Computed values

According to r²SCAN, the Ca_La–Ca_La center in rhombohedral perovskite lanthanum aluminate (in its lowest form at each charge) (remark: rough, as the host's stress is far from linear; not checked against measurements) has a relaxation volume of the defect with charge 0 of -1.0 Å3, a formation energy sensitivity to equibiaxial tensile strain in the (001) plane for the defect with charge 0, ∂E_form/∂ε of 76 meV/%, a strain derivative of the defect formation energy for uniaxial stress along [100] (tensile strain positive), charge state 0, minimum over defect orientations of -38 meV/% and a highest slope of formation energy vs. tensile strain among defect orientations, uniaxial stress along [100], charge 0 of 90 meV/%.

According to HSE06, the Sc_Si–Hᵢ center in 4H-silicon carbide (in its lowest form at each charge) (remark: not checked against measurements) has a relaxation volume for q = -2, EF at the VBM of 12.6 Å3, a relaxation volume for q = -2, EF at the CBM of 11.8 Å3, a rate of change of the formation energy with equibiaxial tensile strain in (001), charge -2, Fermi level at the top of the valence band of -299 meV/%, a minimum ∂E_form/∂ε over orientations, uniaxial tension along [100] with lateral relaxation, charge state -2, Fermi level at Ev of -120 meV/% and an upper limit over orientations of the formation energy vs. tensile strain slope, uniaxial stress along [100], charge -2, Fermi energy at the valence band edge of -115 meV/%.

At the r²SCAN level, Ca on Hf's site next to W on Hf's site in monoclinic HfO2 (P21/c) (in its lowest form at each charge) (remark: not checked against measurements) shows a relaxation volume of the defect with charge 0 of 1.6 Å3, a formation energy sensitivity to equibiaxial tensile strain in the (001) plane for the defect with charge 0, ∂E_form/∂ε of -63 meV/% and a strain derivative of the defect formation energy under uniaxial tension along [100], charge state 0 of -28 meV/%.

At the DD-r2SCAN level, the B_C–Ge_C center in cubic diamond (carbon) (in its lowest form at each charge) (remark: the pair may not be bound) shows a relaxation volume for q = -1, EF at the VBM of 12.5 Å3, a relaxation volume for q = -1, EF at the CBM of 11.7 Å3, a rate of change of the formation energy with equibiaxial tensile strain in (001), charge -1, Fermi level at the top of the valence band of -655 meV/%, a minimum ∂E_form/∂ε over orientations, uniaxial tension along [110] with lateral relaxation, charge state -1, Fermi level at Ev of -325 meV/% and an upper limit over orientations of the formation energy vs. tensile strain slope, uniaxial stress along [110], charge -1, Fermi energy at the valence band edge of -323 meV/%.

According to r²SCAN, the Se_Si–V_Si center in diamond cubic silicon (in its lowest form at each charge) (remark: the spin is unsure) has a relaxation volume of the defect with charge 0 of -9.5 Å3, a formation energy sensitivity to equibiaxial tensile strain in the (001) plane for the defect with charge 0, ∂E_form/∂ε of 72 meV/%, a strain derivative of the defect formation energy for uniaxial stress along [110] (tensile strain positive), charge state 0, minimum over defect orientations of 2 meV/% and a highest slope of formation energy vs. tensile strain among defect orientations, uniaxial stress along [110], charge 0 of 66 meV/%.

According to r²SCAN, a vacancy of O next to a vacancy of Si in alpha-quartz SiO2 (P3221) (in its lowest form at each charge) (remark: depends on the cell's size; not checked against measurements) has a relaxation volume of the defect with charge 0 of -22.6 Å3, a formation energy sensitivity to equibiaxial tensile strain in the (001) plane for the defect with charge 0, ∂E_form/∂ε of -114 meV/%, a strain derivative of the defect formation energy for uniaxial stress along [100] (tensile strain positive), charge state 0, minimum over defect orientations of -115 meV/% and a highest slope of formation energy vs. tensile strain among defect orientations, uniaxial stress along [100], charge 0 of 65 meV/%.

At the HSE06 level, the Li_Al–Zn_Al center in 2H-aluminum nitride (in its lowest form at each charge) (remark: the spin is unsure; not checked against measurements) shows a relaxation volume of the defect with charge 0 of 8.2 Å3, a formation energy sensitivity to equibiaxial tensile strain in the (001) plane for the defect with charge 0, ∂E_form/∂ε of -204 meV/%, a strain derivative of the defect formation energy for uniaxial stress along [100] (tensile strain positive), charge state 0, minimum over defect orientations of -73 meV/% and a highest slope of formation energy vs. tensile strain among defect orientations, uniaxial stress along [100], charge 0 of -71 meV/%.

At the r²SCAN level, Ca on Ga's site next to F on N's site in wurtzite GaN (P63mc) (in its lowest form at each charge) (remark: not checked against measurements) shows a relaxation volume for q = +1, EF at the VBM of 13.8 Å3, a relaxation volume for q = +1, EF at the CBM of 19.5 Å3, a rate of change of the formation energy with equibiaxial tensile strain in (001), charge +1, Fermi level at the top of the valence band of -330 meV/%, a minimum ∂E_form/∂ε over orientations, uniaxial tension along [100] with lateral relaxation, charge state +1, Fermi level at Ev of -115 meV/% and an upper limit over orientations of the formation energy vs. tensile strain slope, uniaxial stress along [100], charge +1, Fermi energy at the valence band edge of -103 meV/%.